First-principles data

According to r2SCAN-L, Hf4TiW (Amm2) has an average volume per atom of 20 Å³ per atom.
At the r2SCAN meta-GGA level, Ag2CsBrCl2 (Cmcm, No. 63) shows an average volume per atom of 32 Å³ per atom.